Computed values

trigonal B₆N₃As₂P (P31m) | PBEsol0 (remark: doubtful: it includes the strain energy of another functional's geometry) | energy of mixing from B2NP and B2NAs in the P3m1 structure: -1.247 meV/atom